First-principles data

## TaMoN2 (space group Pmm2), Pmm2 order with 33% unlike pairs
PBEsol results
atomic volume: 10.3 Å³/atom